Calculated properties

HSE06 run on NaTaOCl4 in C2 finished: calculated electronic band gap = 4.04 eV
r2SCAN+U run on NiMn2TiO6 in R-3 finished: calculated electronic band gap = 1.50 eV
r2SCAN+rVV10 run on YAlSe2 in R-3m finished: calculated electronic band gap = 0.00 eV
r2SCAN run on Zr9SnTe17 in P3m1 finished: calculated electronic band gap = 0.00 eV